Computed values

m-hafnia, Sc_{Hf}-Sr_{Hf} complex | PBE0 | binding energy E_b (positive means attraction) for Sc_{Hf}^-1 + Sr_{Hf}^-2 -> (Sc_{Hf}–Sr_{Hf})^-3 -0.33 eV
BN (F-43m), vacancy of N next to interstitial H | PBE0 (remark: the atom fills the vacancy; v_N–H_i can rearrange into a lower defect) | double donor level (+2/+1) above E_v 3.52 eV
LaCu2 (P6/mmm), (10-10) face, Cu termination above La | DFT-r2SCAN | isotropic surface stress f (tensile positive) 0.7 N/m
Cu2SiSeS2 (Imm2), F on Se's site, in the growth that favours it most | r2SCAN with HSE06 band edges | defect formation energy at the valence band maximum (q = +1) 1.18 eV | defect formation energy at the valence band maximum (q = 0) 2.07 eV | defect formation energy at the valence band maximum (q = -1) 2.35 eV
Ag2SnSeS2 (Cmc21), F on Se's site | r2SCAN+rVV10 with HSE06 band edges | ZPL energy for hole capture by the 0 charge state 0.57 eV | lattice reorganization energy λ (h⁺ capture, initial q = 0) 0.19 eV | mean phonon energy E_ph for capture of a hole by the 0 charge state 13 meV | lower bound to the Huang-Rhys S factor for hole capture at a centre in charge state 0 14.4 | ΔE_b (classical, nonradiative hole capture, q = 0) 0.18 eV | luminescence peak if a centre of charge 0 captures a hole radiatively 0.37 eV
Sr4RuO6 (R-3c), (10-11) face, O termination above 2 Sr, from the bulk band edges | DFT-r2SCAN | electron affinity 1.3 eV
alpha-quartz silicon dioxide (P3221), Ga_{Si}-Mg_{Si} complex | DFT-HSE06 (remark: Ga_Si–Mg_Si(-3) may not be converged; shallow levels aren't counted) | lowest charge at which the defect is stable -3 e
ordered Ba0.5Sr0.5O (R-3m), Sr_{Ba} defect, in the growth that favours it most | r2SCAN with HSE06 band edges (remark: Its formation energy is below zero at every Fermi level, so either the crystal takes up this defect in bulk, or a competing phase that would limit it isn't listed) | defect formation energy E^f for a mid-gap Fermi level -0.17 eV
Pd3Pt2Ag (P4/mmm), (101) face, Pd (out of PdPt) termination above Pt (out of PdPt) and PdAg | DFT-r2SCAN | sphere-integrated magnetic moment of the topmost palladium atoms 0.09 μ_B
Hf2Ni3Rh3 (Pmmm), (010) face, Hf2Rh2 termination above Ni3Rh and, on the other side, Ni3Rh termination above Hf2Rh2 | DFT-r2SCAN | average surface formation energy 2.47 J/m² | mean surface stress (f_xx + f_yy)/2 (tension positive) 2.1 N/m
yttrium molybdate (Y2Mo3O12) (Pba2), Cl_{O} defect, site 4c at 0.18 0.37 0.64 | DFT-HSE06 | donor level (+1/0) above E_v 3.94 eV | donor ionization energy (+1/0) 1.10 eV
SrTm2S4 (Pnma), (001) face, S termination above S and Sr, from the bulk band edges | DFT-HSE06 (remark: 4f levels left out) | electron affinity 3.6 eV